* copper (space group Fm3̄m), substitutional-interstitial Ni-N pair (Ni on the Cu site), 3.14 Å pair in a 108-site cell, 3 host atoms common to both first shells, N–Cu coordination number 6: r2SCAN Ni magnetic moment 0.00 Bohr magnetons, N magnetic moment 0.00 Bohr magnetons